Simulation summary

Formula & Case & Method & Remark & Result \\
\hline
a free-standing (001) film of 6 cation layers cut from polar orthorhombic (Pca21) HfO2 & polar axis c, 1×2 cell, with 2 × (OH⁻ added on the positive face and H⁺ added on the negative face), doped with 2 La for Hf and 1 O vacancy per 52 Å² cell, dopants in the outermost cation layer at the polarization's positive face & r2SCAN on r2SCAN+rVV10 geometries & not checked against measurements & ΔE_sol(La) (hex. La2O3 in, monoclinic HfO2 out) -0.837 eV per La \\
freestanding Hf0.5Zr0.5O2 membrane with (001) faces and 6 cation layers, derived from the polar oIII polymorph (Pca2_1) & polar axis c, Hf and Zr in alternate planes, 1×2 cell, with 2 × (OH⁻ added on the positive face and H⁺ added on the negative face), doped with 1 La for Hf and 1 interstitial H per 53 Å² cell, dopants in the outermost cation layer at the polarization's negative face & r2SCAN+rVV10 & not checked against measurements & solution energy relative to hexagonal La2O3, H2O and monoclinic HfO2 -2.251 eV per La \\
free-standing (101) slab of tetragonal (P42/nmc) ZrO2 with 6 cation layers & indexed on a 3.6 × 3.6 × 5.2 Å cell, bare, doped with 2 La for Zr and 1 O vacancy per 45 Å² cell, dopants in the second cation layer & PBEsol on r2SCAN+rVV10 geometries & not checked against measurements; the doped film is only metastable & ΔE_sol(La) (hex. La2O3 in, monoclinic ZrO2 out) -0.405 eV per La; dopant-induced shift in the vacuum-level step ΔE_vac (dopant side minus far side) -1.14 eV \\